Computed values

We ran PBEsol on CrN (chromium(III) nitride) [P6_3/mmc, No. 194] and found that its average DOS within approximately ±0.2 eV of the Fermi level is 0.715 states/eV per atom.

We ran PBEsol on rutile vanadium(IV) oxide [P4_2/mnm, No. 136] (+2.4% uniaxial strain parallel to [001]) and found that its average DOS within approximately ±0.2 eV of the Fermi level is 0.525 states/eV per atom, its spin polarization near the Fermi level is 95.59 %, its largest single-site spin moment (m_max) is 1.037 Bohr magnetons, its ΔE vs. the undeformed cell is 5.899 meV/atom and its longitudinal stress in uniaxial tension (+) or compression (−) is 8.275 GPa.

When Co2NiPt [I4/mmm, No. 139] (same cell size and shape as Co2NiCu) is calculated with LDA (VWN), the average DOS within approximately ±0.2 eV of the Fermi level is 1.076 states/eV per atom, the mean magnitude of the group velocity on the Fermi surface is 3.142 10⁵ m/s, the spin polarization near the Fermi level is -50.66 % and the largest single-site spin moment (m_max) is 1.592 Bohr magnetons.

We ran r2SCAN on Fe3O6S [R3, No. 146] and found that its average DOS within approximately ±0.2 eV of the Fermi level is 0.509 states/eV per atom, its spin polarization near the Fermi level is -92.06 % and its largest single-site spin moment (m_max) is 3.827 Bohr magnetons.

When CoPtW6 [Pm-3, No. 200] (same cell size and shape as W6PtAl) is calculated with PBEsol, the average DOS within approximately ±0.2 eV of the Fermi level is 1.059 states/eV per atom and the spin polarization near the Fermi level is -16.28 %.

We ran PBE on Ti2TaPd3Ge3 [Amm2] (+3% biaxial strain in the (100) plane, other dimensions held) and found that its average DOS within approximately ±0.2 eV of the Fermi level is 0.594 states/eV per atom, its ΔE vs. the undeformed cell is 29.25 meV/atom and its ⟨σ_∥⟩ (tension positive) is 9.159 GPa.

When CoHfPdSi2 [Cmme, No. 67] is calculated with PBEsol, the average DOS within approximately ±0.2 eV of the Fermi level is 0.580 states/eV per atom.

When CuMg [Pm-3m, No. 221] is calculated with r2SCAN, the average DOS within approximately ±0.2 eV of the Fermi level is 0.276 states/eV per atom and the mean magnitude of the group velocity on the Fermi surface is 12.05 10⁵ m/s.

We ran PBE on a sheet of HfVS4 and found that its average DOS within approximately ±0.2 eV of the Fermi level is 0.444 states/eV per atom, its spin polarization near the Fermi level is 86.64 % and its largest single-site spin moment (m_max) is 1.015 Bohr magnetons.

We ran PBEsol on ordered W0.5Mo0.5Ni3 [P-6m2, No. 187] and found that its average DOS within approximately ±0.2 eV of the Fermi level is 0.878 states/eV per atom.

We ran LDA on AgCu2Sn [Pmn2_1, No. 31] (+1% equibiaxial strain in (001), other strain components zero) and found that its average DOS within approximately ±0.2 eV of the Fermi level is 0.291 states/eV per atom.

We ran PBE on NiSi2Ti [Pmn2_1, No. 31] (+1.6% equibiaxial strain in (001), other strain components zero) and found that its average DOS within approximately ±0.2 eV of the Fermi level is 0.381 states/eV per atom.

We ran PBEsol on RuCo [Cmmm] and found that its average DOS within approximately ±0.2 eV of the Fermi level is 1.604 states/eV per atom, its mean magnitude of the group velocity on the Fermi surface is 3.239 10⁵ m/s, its spin polarization near the Fermi level is -18.28 % and its largest single-site spin moment (m_max) is 1.574 Bohr magnetons.

We ran r2SCAN on TiTaAl6 [Cmmm] (+1.5% biaxial strain in the (001) plane) and found that its average DOS within approximately ±0.2 eV of the Fermi level is 0.268 states/eV per atom.

When sudburyite (PdSb) [P63/mmc] (+4.5% biaxial strain in the (10-10) plane) is calculated with revTPSS, the average DOS within approximately ±0.2 eV of the Fermi level is 0.471 states/eV per atom, the ΔE vs. the undeformed cell is 27.45 meV/atom and the ⟨σ_∥⟩ (tension positive) is 4.792 GPa.

We ran SCC-DFTB (tight binding) on Ag (metallic silver) [Fm-3m, No. 225] (+2.4% uniaxial strain parallel to [110]) (remark: doubtful: the differences between the cells may be largely numerical noise or rounding) and found that its average DOS within approximately ±0.2 eV of the Fermi level is 0.340 states/eV per atom and its mean magnitude of the group velocity on the Fermi surface is 11.66 10⁵ m/s.

When PtY2Zn [P4/mmm, No. 123] (+1% equibiaxial strain in (001), other strain components zero) is calculated with PBEsol, the average DOS within approximately ±0.2 eV of the Fermi level is 0.601 states/eV per atom, the mean magnitude of the group velocity on the Fermi surface is 4.695 10⁵ m/s, the ΔE vs. the undeformed cell is 2.700 meV/atom and the ⟨σ_∥⟩ (tension positive) is 2.083 GPa.

We ran r2SCAN on Mg3P [Pm-3m, No. 221] and found that its average DOS within approximately ±0.2 eV of the Fermi level is 0.374 states/eV per atom, its Voigt–Reuss–Hill shear modulus is 17.16 GPa, its VRH-averaged elastic modulus E is 46.54 GPa, its elastic stiffness constant C11 is 70.43 GPa, its elastic stiffness constant C12 is 45.54 GPa and its elastic stiffness constant C44 is 21.28 GPa.

We ran PBE on C2Ge2PbSi3 [Cm, No. 8] and found that its average DOS within approximately ±0.2 eV of the Fermi level is 0.296 states/eV per atom.

When CrNbN2 [P4/mmm] is calculated with PBE, the average DOS within approximately ±0.2 eV of the Fermi level is 0.447 states/eV per atom, the mean magnitude of the group velocity on the Fermi surface is 6.020 10⁵ m/s, the spin polarization near the Fermi level is -0.87 % and the largest single-site spin moment (m_max) is 2.288 Bohr magnetons.

We ran PBEsol on a free-standing 2D crystal of BrSbSe2Sr and found that its average DOS within approximately ±0.2 eV of the Fermi level is 0.360 states/eV per atom.

When a free-standing 2D crystal of Mo2S6Ti is calculated with r2SCAN, the average DOS within approximately ±0.2 eV of the Fermi level is 0.198 states/eV per atom.

We ran PBEsol on Li5HfNAs2 [P4/mmm] and found that its average DOS within approximately ±0.2 eV of the Fermi level is 0.106 states/eV per atom, its Voigt–Reuss–Hill shear modulus is 49.90 GPa, its VRH-averaged elastic modulus E is 120.4 GPa, its elastic stiffness constant C11 is 134.6 GPa, its elastic stiffness constant C12 is 29.88 GPa and its elastic stiffness constant C13 is 18.02 GPa.

When CGe7 [P3m1, No. 156] is calculated with r2SCAN (remark: doubtful: the k-mesh, or the interpolation on it, may be too coarse), the average DOS within approximately ±0.2 eV of the Fermi level is 0.062 states/eV per atom.